Computed values

Within HSE06 on r2SCAN geometries, an O atom (neighbours Zn at 2.12 Å (which has 4 O), In at 2.12 Å (5 O), In at 2.16 Å (3 O), Zn at 2.27 Å (4 O); 2.98 Å from the defect) at an O vacancy holding one H (charge 0; as H on metal; the missing O was bonded to 1 In, 1 Ga and 1 Zn; nearest metals In at 1.5 Å, Ga at 1.8 Å, Zn at 2.2 Å, Zn at 3.4 Å and Zn at 3.5 Å) in a-InGaZnO₄ at a low density of 5.24 g/cm³ (remark: not checked against measurements; a learned potential made the glass; this form is never the stable one in HSE06) is found to have an isotropic ¹⁷O hyperfine coupling of -57.8 MHz, a principal ¹⁷O hyperfine value (smallest in size) of -49.7 MHz, a principal ¹⁷O hyperfine value (middle in size) of -50.3 MHz and a principal ¹⁷O hyperfine value (largest in size) of -73.3 MHz.